With PBEsol, we obtain for ordered Cd0.5Zn0.5HF (space group Cmmm, orthorhombic) (pressure: 10 GPa) a lattice constant a of 5.696 Å, a lattice constant b of 7.234 Å, a lattice constant c of 2.999 Å, a density of 5.854 g/cm³, a mean distance to the nearest neighbour of 1.837 Å and a shortest distance from F to its first shell of neighbours of 1.917 Å.
Calculations on ordered Ge0.5Si0.5O2 (space group C2, monoclinic) (+0.8% equibiaxial strain in (001)) with PBEsol yield a lattice constant a of 5.025 Å, a lattice constant b of 8.985 Å, a lattice constant c of 8.440 Å, a density of 2.872 g/cm³, a mean distance to the nearest neighbour of 1.650 Å and a shortest distance from Ge to its first shell of neighbours of 1.726 Å.
Calculations on Ti3Co2NiSi3 (space group Amm2, orthorhombic) (+1.5% equibiaxial strain in (001)) with PBE yield a lattice constant a of 3.759 Å, a lattice constant b of 10.60 Å, a lattice constant c of 6.007 Å, a density of 5.612 g/cm³, a mean distance to the nearest neighbour of 2.416 Å and a shortest distance from Ti to its first shell of neighbours of 2.576 Å.
With rev-vdW-DF2, we obtain for ordered Sn0.5Ge0.5O (space group Aem2, orthorhombic) a lattice constant a of 11.59 Å, a lattice constant b of 4.704 Å, a lattice constant c of 4.879 Å, a density of 5.578 g/cm³ and a mean distance to the nearest neighbour of 1.988 Å.
With r2SCAN, we obtain for ZnPtO3 (space group Cmcm, orthorhombic) (pressure: 6 GPa) a lattice constant a of 3.022 Å, a lattice constant b of 9.432 Å, a lattice constant c of 7.013 Å, a density of 10.25 g/cm³, a mean distance to the nearest neighbour of 2.012 Å and a shortest distance from Zn to its first shell of neighbours of 2.025 Å.
Calculations on MoBC (space group P-6m2, hexagonal) with LDA yield a lattice constant a of 2.792 Å, a lattice constant c of 3.658 Å, a density of 7.987 g/cm³ and a mean distance to the nearest neighbour of 1.887 Å.
Calculations on TaVO5 (space group P21/m, monoclinic) with r2SCAN yield a lattice constant a of 3.915 Å, a lattice constant b of 3.722 Å, a lattice constant c of 12.40 Å, a density of 5.733 g/cm³, a mean distance to the nearest neighbour of 1.796 Å and a β of the conventional cell of 90.08 °.
As measured, K2Te (antifluorite, Fm-3m) at ambient pressure has a = 8.152 Å. As measured, K2Te (fluorite, Fm-3m) at ambient pressure has a density of 2.52 g/cm³ (pycnometric). Calculations on K2Te (space group Fm-3m) (at 1 GPa) with r2SCAN yield a lattice constant a of 8.022 Å, a density of 2.648 g/cm³, a mean distance to the nearest neighbour of 3.473 Å, a shortest distance from K to its first shell of neighbours of 3.473 Å, a longest distance from K to its first shell of neighbours of 3.473 Å and a change in volume of -5.922 %.
Calculations on RuCo2PtAl4 (space group Cmmm, orthorhombic) (-1.5% equibiaxial strain in (001)) with PBEsol yield a lattice constant a of 5.695 Å, a lattice constant b of 11.34 Å, a lattice constant c of 3.046 Å, a density of 8.816 g/cm³, a mean distance to the nearest neighbour of 2.499 Å and a shortest distance from Ru to its first shell of neighbours of 2.539 Å.
With PBE, we obtain for Pb3Bi2 (space group P-3m1, trigonal) a lattice constant a of 5.361 Å, a lattice constant c of 7.346 Å, a density of 9.442 g/cm³ and a mean distance to the nearest neighbour of 3.301 Å.
With PBEsol, we obtain for VCuBr2F (space group P2/m, monoclinic) a lattice constant a of 3.948 Å, a lattice constant b of 3.497 Å, a lattice constant c of 7.096 Å, a density of 5.108 g/cm³, a mean distance to the nearest neighbour of 2.294 Å and a β of the conventional cell of 103.3 °.
With PBEsol, we obtain for Au3CuSn4 (space group Pmma, orthorhombic) (+2% [001] uniaxial strain) a lattice constant a of 5.435 Å, a lattice constant b of 4.172 Å, a lattice constant c of 15.26 Å, a density of 10.84 g/cm³, a mean distance to the nearest neighbour of 2.740 Å and a shortest distance from Cu to its first shell of neighbours of 2.668 Å.
With PBE+U, we obtain for KGd2CuS4 (space group Cmcm, orthorhombic) a lattice constant a of 4.005 Å, a lattice constant b of 13.68 Å and a lattice constant c of 13.86 Å.
With PBEsol, we obtain for ordered In0.5Ga0.5Se0.5Te0.5 (space group Cm, monoclinic) a lattice constant a of 17.79 Å, a lattice constant b of 4.153 Å, a lattice constant c of 8.225 Å, a density of 6.594 g/cm³, a mean distance to the nearest neighbour of 2.813 Å and a β of the conventional cell of 103.4 °.
Calculations on Ta5NbN6 (space group Cm, monoclinic) (+3% [100] uniaxial strain) with PBEsol yield a lattice constant a of 10.36 Å, a lattice constant b of 5.764 Å, a lattice constant c of 5.184 Å, a density of 13.14 g/cm³, a mean distance to the nearest neighbour of 2.082 Å and a shortest distance from Nb to its first shell of neighbours of 2.164 Å.
When unstrained MgF2 (P42/mnm) is measured, the density is 3.148 g/cm³ (theoretical density). When unstrained MgF2 (tetragonal, P42/mnm) is measured, a = 4.623, c = 3.052 Å (298 K). Calculations on rutile MgF2 (-0.8% equibiaxial strain in (001)) with PBE yield a lattice constant a of 4.647 Å, a lattice constant c of 3.100 Å, a density of 3.091 g/cm³, a mean distance to the nearest neighbour of 1.994 Å, a shortest distance from Mg to its first shell of neighbours of 1.994 Å and a longest distance from Mg to its first shell of neighbours of 2.018 Å.